HSE06 run on PtCd21Se22 (P-1) finished: mean atomic volume = 23.5 Å^3/atom
r2SCAN run on WTi5O13 (P2/m) finished: E_form = -3.06 eV per atom
r2SCAN run on Ni3Ge2 (R-3m) finished: mean atomic volume = 12.9 Å^3/atom
r2SCAN run on CaNiGa (P63/mmc) finished: magnetic moment per atom = 0.00 Bohr magnetons per atom
r2SCAN run on CdCa3Sr2O6 (103) (Fddd) finished: valence band maximum below the vacuum level = 4.11 eV
HSE06 run on Ta2FeCoGeSb (I212121) finished: computed band gap Eg = 1.25 eV
PBEsol run on WTiN3 (Cmcm) finished: magnetic moment per atom = 0.00 Bohr magnetons per atom
HSE06 run on Mn15BaS16 (R-3m) finished: mean atomic volume = 18.5 Å^3/atom
r2SCAN run on Ru8Ag8O27 (P-4m2) finished: magnetic moment per atom = 0.00 Bohr magnetons per atom
r2SCAN run on GeB3O6 (P21/c) finished: volumetric mass density = 2.47 g cm⁻³, E_coh per atom = 6.22 eV per atom
r2SCAN run on Pt5ThSi (113) (P4/mmm) finished: surface energy per unit area = 1.45 J m-2
r2SCAN run on W4O11Te2 (I4/mmm) finished: K0 = 117 GPa
r2SCAN run on MoTaSi2N5 (P3m1) finished: magnetic moment per atom = 0.00 Bohr magnetons per atom
HSE06 run on In2Mn3Cl8 (C2/m) finished: computed band gap Eg = 3.40 eV
r2SCAN run on Cs2B3ON3 (P321), V_N (q = 0) center (remark: unsure) finished: vacancy-induced change in total magnetic moment = 0.00 μB
r2SCAN run on SnGe2 (Imma), dilute P solute finished: enthalpy of dissolution per P atom = 0.27 eV, E_sol(P) at the solubility limit = 0.37 eV, ΔV per P atom = -10.7 Å³, ΔH_sol(saturation) − ΔH_sol(elemental reference) = 0.11 eV
r2SCAN run on Bi6As10O23 (P1) finished: K0 = 23 GPa
r2SCAN run on AlCaLiN2 (P-1) finished: E_form = -1.21 eV per atom
r2SCAN run on SnAgLa3S7 (P63) finished: mean atomic volume = 24.0 Å^3/atom
r²SCAN+rVV10 run on Mg2In2SeS4 (P-3m1), (0001) surface finished: valence band maximum below the vacuum level = 5.40 eV
r2SCAN run on Zn3Ni5B2 (P4/mbm) finished: magnetic moment per atom = 0.00 Bohr magnetons per atom
r²SCAN+U run on Ti6Fe6Zn11O32 (R3) finished: computed smallest direct band-gap energy Eg,dir = 2.00 eV
HSE06 run on ScBaKPoO6 (R-3m) finished: computed smallest direct band-gap energy Eg,dir = 3.14 eV
r²SCAN+rVV10 run on CdMg3B16 (Pm) finished: shear modulus = 121 GPa, E = 292 GPa
r²SCAN+rVV10 run on InCuBa2O3Te (101) (P4/nmm) (remark: about 0.7 eV less on a face of like energy) finished: ionisation potential from a semi-local functional = 3.55 eV, semi-local DFT electron affinity (EA) = 3.28 eV
r²SCAN+rVV10 run on SrCaNi2B2N2 (P4/nmm) finished: shear modulus = 70 GPa, E = 179 GPa
HSE06+D3 run on AlCdMgLiTe4 (I-4) finished: magnetic moment per atom = 0.00 Bohr magnetons per atom
r2SCAN run on Ru8SrO20 (P-421m) finished: K0 = 120 GPa
r2SCAN run on Mo19FeSi40 (C222) finished: volumetric mass density = 6.26 g cm⁻³, E_hull (compound itself excluded from the hull) = 53 meV/atom, E_coh per atom = 5.38 eV per atom, DOS at the Fermi level = 0.12 per eV per atom
r²SCAN+U ΔSCF, scaled to measurement run on Cs2NaYH6 (Fm-3m) finished: estimated lowest 4f→5d absorption energy of Ce³⁺ = 2.26 eV
r2SCAN run on Ti5ScN4 (10-2) (C2/m) finished: workfunction = 3.21 eV
r²SCAN+rVV10 run on In2BiO3F3 (P21212) finished: mean atomic volume = 13.2 Å^3/atom